Calculated properties

gallium aluminum oxide (GaAlO3) (R3c, #161)
functional: PET-OMAD-S (machine-learned potential)
atomic volume: 9 Å³ per atom

Al5Sb3As2 (Cm), +0.75% biaxial strain in the (001) plane
functional: BEEF-vdW
atomic volume: 28 Å³ per atom

1T-HfS2 (P-3m1, #164)
functional: r2SCAN+rVV10
atomic volume: 22 Å³ per atom

As2BGa (P3m1, #156), -1.2% equibiaxial strain in (0001)
functional: PBEsol
atomic volume: 18 Å³ per atom

CrFe4Pd intermetallic (F-43m, #216)
functional: r2SCAN+rVV10
atomic volume: 13 Å³ per atom

C2Hf3N2Ta (P4/mmm, #123)
functional: r2SCAN
atomic volume: 12 Å³ per atom

chromium arsenide (CrAs2) (P-6m2, #187)
functional: BEEF-vdW
atomic volume: 18 Å³ per atom

manganese aluminum carbide (Mn4AlC) (I422, #97)
functional: r2SCAN
atomic volume: 10 Å³ per atom

Al3Cu2 intermetallic (I4/mmm, #139), pressure: 4 GPa
functional: HSE06
atomic volume: 14 Å³ per atom

OsNi5 intermetallic (Cmmm, #65)
functional: r2SCAN+rVV10
atomic volume: 11 Å³ per atom

SnPbC3Si3 (Pm)
functional: MACE-MPA-0 (machine-learned potential)
atomic volume: 17 Å³ per atom

TiRuAl2 (F-43m), +1.2% biaxial strain in the (001) plane
functional: PBEsol
atomic volume: 14 Å³ per atom

lanthanum yttrium indium sulfide (La3YIn4S12) (Pm, #6)
functional: MACE-MPA-0 (machine-learned potential)
atomic volume: 23 Å³ per atom

ordered Hf0.5Zr0.5Pt2Ni (I4/mmm, #139)
functional: LDA
atomic volume: 14 Å³ per atom

copper silicide (Cu3Si) (P63/mmc, #194)
functional: MACE-MPA-0 (machine-learned potential)
atomic volume: 12 Å³ per atom

Zn3TeS2 (I212121)
functional: PBEsol
atomic volume: 20 Å³ per atom